Simulation summary

the reaction Ru(C6H6)(chd)(g) + 5/2 (CH3)3CNH2(g) → Ru(s) + 39/4 C2H4(g) + 5/2 HCN(g), chd: 1,3-cyclohexadiene by RPBE//rev-vdW-DF2 (remark: this method missed its lab check, putting depositions too far uphill) => ΔE_elec of reaction 8.01 eV, ΔrG at 200 °C, pi = 1 bar for every gas 0.02 eV, ΔrG at 300 °C, pi = 1 bar for every gas -1.45 eV, ΔrG at 400 °C, pi = 1 bar for every gas -2.91 eV
Mo(PF3)6 (g) + 18 H2O (g) = Mo (s) + 9 O2 (g) + 6 PH3 (g) + 18 HF (g) by RPBE//rev-vdW-DF2 (remark: this method missed its lab check, putting depositions too far uphill) => ΔE_elec of reaction 50.43 eV, ΔrG at 200 °C, pi = 1 bar for every gas 38.20 eV, ΔrG at 300 °C, pi = 1 bar for every gas 36.13 eV, ΔrG at 400 °C, pi = 1 bar for every gas 34.05 eV
the reaction RhCl(PF3)2(g) + 1/2 H2O(g) → Rh(s) + 2 PF3(g) + 1/4 O2(g) + HCl(g) by rev-vdW-DF2 (remark: this method missed its lab check, putting depositions too far uphill) => ΔE_elec of reaction 1.10 eV, ΔrG at 200 °C, pi = 1 bar for every gas -0.27 eV, ΔrG at 300 °C, pi = 1 bar for every gas -0.51 eV, ΔrG at 400 °C, pi = 1 bar for every gas -0.74 eV
iridium growth reaction IrF6(gas) + 3/4 Si2H6(gas) → Ir(solid) + 3/2 SiF4(gas) + 9/4 H2(gas) by optB88-vdW//rev-vdW-DF2 (remark: this method missed its lab check, putting depositions too far uphill) => ΔE_elec of reaction -13.73 eV, ΔrG at 200 °C, pi = 1 bar for every gas -14.77 eV, ΔrG at 300 °C, pi = 1 bar for every gas -14.97 eV, ΔrG at 400 °C, pi = 1 bar for every gas -15.17 eV